Computed values

Q: What does DD-r2SCAN give for As<sub>O</sub> in monoclinic HfO<sub>2</sub> [P2<sub>1</sub>/c] (O site with 3 Hf ligands, mean bond length 2.08 Å, net spin moment 0 μB when the charge is +3 and 1 μB when it is +2, metastable geometry at charge +3) (remark: it has rearranged away from the named sites; one charge is never the lowest (negative U))?
A: The ΔQ (+3/+2) is 5.77 amu^½ Å and the peak atomic displacement for the +3/+2 charge-state pair is 0.51 Å.